Simulation summary

Bi₄SnS₇ (space group P-3m1), chlorine at the sulfur position (Cl_S) (site 2 of 4), substitution level 1/21 | rVV10 (remark: doubtful) | energy of substitution -0.35 eV
ScTi3 (space group P63/mmc) | HSEsol | density of electronic states g(E) within roughly 0.4 eV on either side of the Fermi level 0.678 states/eV per atom
Mo₁₂NbTaTi₂ (space group I4/mmm) | v2-sregTM | density of electronic states g(E) within roughly 0.4 eV on either side of the Fermi level 0.653 states/eV per atom
Cu₂K₃RbAs₂ (space group Pm), neutral arsenic vacancy defect (Vac_As) (8-fold site), 32-atom host supercell, chemical potentials taken from the elemental phases | r2SCAN (remark: doubtful: a label or description may not fit the structure that was computed) | E_f 3.87 eV